## PtAl2 in Fm-3m, Bi migration by the vacancy mechanism, on Al's site, paired with a vacancy of Al, rich limits set by the pure elements or spontaneous vacancies, ignoring other compounds
PBEsol on r2SCAN geometries results
remark: the same calculation in r2SCAN missed its lab check; diffusion in real samples may be far faster
activation energy for diffusion including vacancy formation in the platinum-rich limit: 1.67 eV
activation energy for diffusion including vacancy formation in the aluminum-rich limit: 2.97 eV

## Ni2Si in Pnma, Ag migration by the vacancy mechanism, on Ni's site, paired with a vacancy of Ni, axes b < a < c, rich limits set by the pure elements or spontaneous vacancies, ignoring other compounds
PBEsol on r2SCAN geometries results
remark: the same calculation in r2SCAN missed its lab check; diffusion in real samples may be far faster
activation energy for diffusion including vacancy formation in the nickel-rich limit: 2.34 eV
activation energy for diffusion including vacancy formation in the silicon-rich limit: 1.40 eV

## hexagonal TaSi2 in P6222, osmium diffusion by exchange with a vacancy, on Ta's site, paired with a vacancy of Ta, rich limits set by the pure elements or spontaneous vacancies, ignoring other compounds
PBEsol on r2SCAN geometries results
remark: the same calculation in r2SCAN missed its lab check; an upper bound; diffusion in real samples may be far faster
activation energy for diffusion including vacancy formation in the tantalum-rich limit: 8.82 eV
activation energy for diffusion including vacancy formation in the silicon-rich limit: 7.07 eV

## hexagonal NbN in P-6m2, zinc diffusion by exchange with a vacancy, on Nb's site, paired with a vacancy of Nb, rich limits set by the pure elements or spontaneous vacancies, ignoring other compounds
PBEsol on r2SCAN geometries results
remark: the same calculation in r2SCAN missed its lab check; diffusion in real samples may be far faster
activation energy for diffusion including vacancy formation in the niobium-rich limit: 5.69 eV
activation energy for diffusion including vacancy formation in the nitrogen-rich limit: 3.03 eV